Computed values

Formula, Functional, Remark, Result
dissociative electron attachment to gas-phase AuBr producing Au⁻ and Br, CCSD(T)//ωB97X-D3(BJ), "not checked against measurements; includes a large, rough spin-orbit shift", 0 K thermochemical limit for the reaction 0.29 eV
a single Cu adatom on W(110) with Cr in a quarter of its top layer, PBEsol, the same calculation in r2SCAN+rVV10 missed its lab check on metal adatoms; the added element's arrangement is assumed, "adatom adsorption energy E_ads (gas-phase atom as zero, negative if bound) -4.007 eV"